First-principles data

NaRhF6 in Fm-3m, (001) surface, 8.3 Å film; r2SCAN; max. atomic spin moment m$_{s}$: 1.100 μB